Simulation summary

According to PBEsol, wz-AlN:Ca,Ti with 8.33% Ca and 8.33% Ti as percentages of all cation sites ((0001) film, equibiaxial strain +1%, one SQS realization, cell contents Al40Ca4Ti4N48) (remark: not checked against measurements) has a lattice constant a of 3.219 Å and a c-axis lattice constant of 4.976 Å.
At the r²SCAN level, interstitial Ag in beta-Si3N4 (P63/m) (net spin 0 μB at charge -1 and 1 μB at charge -2) (remark: one charge is never the lowest (negative U); such values missed their lab check) shows a relaxation energy in charge state -1, from the equilibrium geometry of charge state -2 of 1.54 eV.
At the ωB97M-V//ωB97X-D3(BJ) level, H-atom loss on electron ionization of gaseous Co(O)H (products: CoO⁺ + H + 2 e⁻) (remark: not checked against measurements) shows a 0 K thermochemical limit for the reaction of 11.12 eV.
According to r²SCAN, the L12 Al3Sc(111) / 4 atomic planes of hcp Ru(0001) / L12 Al3Sc(111) junction (bottom/middle/top, surface cell ratio 3:13:3, ε_max = 1.8%, in-plane rotation of close-packed rows between adjacent crystals 16° (lower interface), 16° (upper interface), leads co-oriented) (remark: an idealized interface) has an interlayer spacing (between the Ru and the upper Al3Sc) of 2.19 Å, a shortest Ru–Al bond length across the Ru/top Al3Sc interface of 2.42 Å and a shortest Ru–Sc bond length across the Ru/top Al3Sc interface of 2.46 Å.
According to transition-state theory on RPBE//r2SCAN+rVV10, the reaction O-H* + O-Hf(NMe2)3* → (O)2Hf(NMe2)2* + HNMe2 (later ligand exchange; following O-H* + Hf(NMe2)4 → O-Hf(NMe2)3* + HNMe2; the grafted Hf is bonded to two O of the surface) on hydroxylated monoclinic ZrO2(-111), with 4.5 bridging OH per nm² (1.33 nm² cell) (remark: r2SCAN+rVV10 missed its lab check on barriers; may be largely strain) has a decadic logarithm of the kinetic constant for passing over the barrier, k in s⁻¹, at 100 °C of 2.7, a decadic logarithm of the kinetic constant for passing over the barrier, k in s⁻¹, at 200 °C of 4.8, a decadic logarithm of the kinetic constant for passing over the barrier, k in s⁻¹, at 300 °C of 6.3 and a decadic logarithm of the kinetic constant for passing over the barrier, k in s⁻¹, at 400 °C of 7.2.
According to optB88-vdW//rev-vdW-DF2, SiBr2Cl2(ads) → SiBrCl2(ads) + Br(ads) on Si-terminated C54-phase TiSi2(111) (remark: the same calculation in rev-vdW-DF2 missed its lab check) has a forward activation barrier from the adsorbed reactant of 0.45 eV and a transition-state energy referenced to the vapour-phase reactant of -0.11 eV.
At the transition-state theory on r2SCAN+rVV10 level, one H2 molecule in hydrogenated amorphous silicon carbonitride (SiCN:H) with 39% H (modelled as Si36N22C28H54) (at one cell's bottleneck, centred 2.03 Å from the nearest atom of the undisturbed glass, closest contact H to H 2.22 Å) (remark: not checked against measurements; the glass is a bond-switching model; uncertain by an order of magnitude or more; a real film may be far more permeable) shows a log₁₀ gas permeability in mol·m/(m²·s·Pa), that cell, dilute limit, 25 °C of -14.2, a log₁₀ gas permeability in mol·m/(m²·s·Pa), that cell, dilute limit, 200 °C of -13.5 and a log₁₀ gas permeability in mol·m/(m²·s·Pa), that cell, dilute limit, 400 °C of -13.1.
At the harmonic transition-state theory on optB88-vdW//rev-vdW-DF2 level, the reaction N2H4* → 2 NH2* on N-terminated ε-TaN(10-11) (remark: the same calculation in rev-vdW-DF2 missed its lab check on barriers) shows a log10 of the forward rate coefficient in s⁻¹ at 200 °C of 11.5, a log10 of the forward rate coefficient in s⁻¹ at 300 °C of 11.8, a log10 of the forward rate coefficient in s⁻¹ at 400 °C of 12.1, a common logarithm of the rate constant of the back reaction in s⁻¹ per site, at 300 °C and unit coverages of -22.9 and a log10 of the reaction probability per incident gas molecule at 300 °C of 0.0.
According to ωB97M-V//ωB97X-D3(BJ), gaseous BCl3(NMe3) (name: trichloro(trimethylamine)boron) has a Cl 3p weight in the hole orbital created by vertical ionization of 99 % and a r_rms of the orbital vacated on vertical ionisation of 2.1 Å.
According to harmonic transition-state theory on optB88-vdW//rev-vdW-DF2, the reaction TiCp(NH)Cl* → Ti(HCl)CpN* on N/Ti-terminated TiN(100) (remark: the same calculation in rev-vdW-DF2 missed its lab check on barriers; probably too high; only an estimate, as no saddle converged) has a log10 of the forward rate coefficient in s⁻¹ at 200 °C of -51.5, a log10 of the forward rate coefficient in s⁻¹ at 300 °C of -39.5 and a log10 of the forward rate coefficient in s⁻¹ at 400 °C of -31.1.
At the ωB97M-V//PBE0-D3(BJ) level, the gas-phase reaction ZrCp(NMe2)3 + NH3 → ZrCp(NH2)(NMe2)2 + HNMe2 (remark: not checked against measurements; the barrier from the reactants' complex may be much higher) shows an enthalpy of activation at 298 K (one step, relative to separated reactants) of 22.8 kJ/mol, a GTS − ΣG(separated reactants) at 298 K and 1 bar, one step of 75 kJ/mol, a GTS − ΣG(separated reactants) at 500 K and 1 bar, one step of 109 kJ/mol and a GTS − ΣG(separated reactants) at 700 K and 1 bar, one step of 142 kJ/mol.
At the ωB97M-V/SMD//B3LYP-D4 with no outer waters level, [Pd(OH)6]2- (solvent: water) (octahedral, S = 0) shows a WBO(Pd–OH) of 0.43.
At the PBE0-D3(BJ)//ωB97X-D3(BJ) level, the process GeH3(NiPr2)(g) + e⁻ → GeH2(NiPr2)(g) + H⁺(g) + 2e⁻ (remark: not checked against measurements) shows a 0 K thermochemical limit for the reaction of 16.80 eV.
According to r2SCAN+rVV10, the etch step (*Ge)2(*GeH)Si(OH) + H2O(g) → (*Ge)(*GeH)Si(OH)2 + *GeH (H2O breaking the Si-Ge back bond) on H-terminated Si0.5Ge0.5(100)-(2×1) with one H per dimer atom (central Si with r(Si–O) = 1.66 Å and r(Si–Ge) = 2.39, 2.39, 2.46 Å before reaction, scissile bond 2.39 Å, A_cell = 1.22 nm²) (remark: its k-points omit Γ, so the gap may be too wide; one random arrangement of the alloy) has a calculated HOMO–LUMO gap of the thin slab before the step, including surface states of 1.64 eV, a calculated Eg of the thin slab at the TS, surface states included of 1.41 eV and a calculated energy gap Eg of the thin slab with its surface states after reaction, before product desorption of 1.74 eV.
According to r²SCAN, an Li atom inserted into amorphous In2O3 (q = +1, EF = Eg/2 above the VBM, average of the lowest-energy sites of all cells) (remark: not checked against measurements; a learned potential made the glass) has a solution energy referenced to bulk Li of -3.46 eV and a dissolution energy with respect to a free Li atom of -5.03 eV.
According to PBEsol on r2SCAN geometries, an extra Ru atom in amorphous Al3O3N (mean over cells' lowest sites) (remark: not checked against measurements; a learned potential made the glass) has an ε(4+/3+) − Ev of 0.21 eV, an ε(3+/2+) − Ev of 0.44 eV, an ε(2+/1+) − Ev of 1.52 eV, an ε(1+/0) − Ev of 1.90 eV and an ε(0/1−) − Ev of 2.91 eV.
According to transition-state theory with Eckart tunneling on ωB97M-V//ωB97X-D3(BJ), the ligand-exchange pathway from WF6 + BCl3 to WClF5 + BCl2F in the gas phase (remark: not checked against measurements) has a log10 of the high-pressure-limit rate constant (cm³ molecule⁻¹ s⁻¹) at 100 °C of -24.7, a log10 of the high-pressure-limit rate constant (cm³ molecule⁻¹ s⁻¹) at 200 °C of -22.4, a log10 of the high-pressure-limit rate constant (cm³ molecule⁻¹ s⁻¹) at 300 °C of -20.9 and a log10 of the high-pressure-limit rate constant (cm³ molecule⁻¹ s⁻¹) at 400 °C of -19.8.
According to ωB97M(2)//PBE0-D3(BJ), the gas-phase reaction TaF4(NEt2) → TaF4 + NEt2 (remark: not checked against measurements) has a bond dissociation enthalpy at 298 K of 368.5 kJ/mol.
At the r²SCAN level, an O atom (bonded to 1 In, 1 Ga and 2 Zn; 3.34 Å from the defect) at an O vacancy (charge 0; the missing O was bonded to 1 In, 1 Ga and 2 Zn; nearest metals Ga at 1.7 Å, In at 1.9 Å, Zn at 2.0 Å, Zn at 2.6 Å and Ga at 2.8 Å) in amorphous In-Ga-Zn-O (In:Ga:Zn = 2:1:3) (remark: such values missed their lab check; a learned potential made the glass; it may ionize in a larger cell; the sign means little, as η is near 1) shows a nuclear quadrupole coupling constant C_Q of ¹⁷O of -3.51 MHz and a ηQ of 0.94.
According to HSE06 ΔSCF on r2SCAN+rVV10 geometries, a C atom (in C2H5; bonded to 3 H and C) of reacted ZnEt2 (split into C2H5Zn (on O) and C2H5 (on Al)) on pristine (0001) facet of α-phase Al2O3 (0.73 nm⁻² coverage) (remark: not checked against measurements; other products may be lower) has a core-level C 1s binding-energy shift (relative to C bonded to 3 H and C in gaseous ZnEt2) of -1.42 eV.
According to HSE06-D3(BJ)//r2SCAN+rVV10, the etch step (*O)SiF3 + HF(g) → *OH + SiF4(g) (HF breaking the last Si-O back bond; once the site has reacted with 2 HF) on a-SiO2 with 4.1 OH/nm² (Si site with initial d(Si–F) = 1.56, 1.57, 1.57 Å and d(Si–O) = 1.60 Å, 1.45 nm² supercell) (remark: r2SCAN+rVV10 missed its lab check on barriers; a lower path may exist; one patch of a glass that a learned potential made; one site of one small amorphous model; the surface is metastable, as it has a lower form) has an activation energy from the adsorbed state of 1.35 eV, a transition-state energy relative to the separated reactants of 0.84 eV and a barrier for the reverse step, starting from the adsorbed products of 1.19 eV.
According to HISS, O interstitial in amorphous In-Ga-O (In:Ga = 1:5) (peroxide dumbbell when relaxed at charge 0, O–Ga bonds of 1.97/2.01 Å at one end and 1.92/2.02 Å at the other, εF at CBM, vs. ½O2) (remark: a learned potential made the glass; not checked against measurements, and a related check on crystals missed; a single hole may be bound too weakly; one site in one model) has a defect formation energy, q = -1 of 0.04 eV.
According to transition-state theory on PBEsol, a single Cu adatom on Cu(111) with Mo in a quarter of its top layer (remark: not checked against measurements; the added element's arrangement is assumed) has a single-path hopping rate in the most favourable direction at 25 °C of 7e+08 s⁻¹, a single-path hopping rate in the most favourable direction at 100 °C of 3.6e+09 s⁻¹, a single-path hopping rate in the most favourable direction at 250 °C of 2.3e+10 s⁻¹ and a single-path hopping rate in the most favourable direction at 400 °C of 6.6e+10 s⁻¹.
According to r2SCAN+rVV10, a shorted capacitor of wurtzite Al0.67Sc0.33N (0001) between Zr(0001) electrodes (8 cation planes thick, ordered alloy with zigzag chains of the rarer cation, hcp Zr strained to fit the film, single domain, planes counted from the interface that the polarization points away from) (remark: not checked against measurements; an interface reacted) has a mean net Bader charge on the cations of cation layer 7 of 1.97 e and a mean net Bader charge on the cations of cation layer 8 of 1.06 e.